Calculated properties

| formula | symmetry | case | functional | largest lasting moment of a d shell in the paramagnet [μB] | largest instantaneous moment of a d shell [μB] |
|---|---|---|---|---|---|
| PdRuZr2 | P4/mmm | cobalt atom occupying a ruthenium lattice site, site fraction 1/8 | PBEsol+DMFT | 0.944 | 1.626 |